Computed values

β-Si$_3$N$_4$ (P6$_3$/m, #176), substitutional P on the N site, 6h N site, -2 charge state, off-site relaxed P, carrier–phonon scattering neglected, defect density 1×10²⁰ /cm³, isotropic average by HSE06 (partly with r2SCAN force constants) + T-matrix and Boltzmann transport (remark: the same calculation in r2SCAN missed its lab check on dopants that give free carriers; the defect's scattering is probably a little low; this method makes the pure crystal's conductivity far too high) -> lattice thermal conductivity at 200 K 119 W/(m K), lattice thermal conductivity at 400 K 63.4 W/(m K), lattice thermal conductivity at 600 K 46.0 W/(m K)
4H-SiC, substitutional Sc on the C site, 4H host, Sc at a hexagonal C site (off-site relaxed, interstitial + vacancy-like), charge +3, 2 unpaired electrons, without free-carrier scattering, 1e20 defects per cm³, averaged over all directions by PBEsol (partly with r2SCAN force constants) + T-matrix and Boltzmann transport (remark: the same calculation in r2SCAN missed its lab check on dopants that give free carriers; the defect's scattering is probably a little low; leaves out scattering by the defect's spin or reorientation; from a small supercell, whose images affect the defect strongly) -> lattice thermal conductivity at 200 K 210 W/(m K), lattice thermal conductivity at 400 K 97.8 W/(m K), lattice thermal conductivity at 600 K 69.1 W/(m K)
monoclinic Ga$_2$O$_3$, substitutional Mn on the Ga site, octahedrally coordinated Ga site, +1 charge state, spin with 3 unpaired electrons, without carrier scattering, 1e20 cm⁻³ defects, averaged over crystal directions by PBEsol (partly with r2SCAN force constants) + T-matrix and Boltzmann transport (remark: the same calculation in r2SCAN missed its lab check on dopants that give free carriers; the defect's scattering is probably a little low; leaves out scattering by the defect's spin or reorientation) -> lattice thermal conductivity at 200 K 26.4 W/(m K), lattice thermal conductivity at 400 K 11.7 W/(m K), lattice thermal conductivity at 600 K 7.65 W/(m K)